First-principles data

Within HSEsol, InCu2ScO4 [P-3m1] is found to have a calculated energy band gap of 1.90 eV.